DFT results

| Compound | Symmetry | Theory | Effective mass of electrons [m_e] |
|---|---|---|---|
| Sr3Sn2O7 | Cmmm | r2SCAN meta-GGA | 0.30 |
| K2TeCl4I2 | I4/m | r2SCAN meta-GGA | 0.72 |